First-principles data

## K2Pt4RbTl3 (Cmmm, #65)
DFT-r2SCAN results
mean atomic volume: 29 Å^3/atom

## Lu2HfO4S (R-3m)
DFT-PBE results
mean atomic volume: 14 Å^3/atom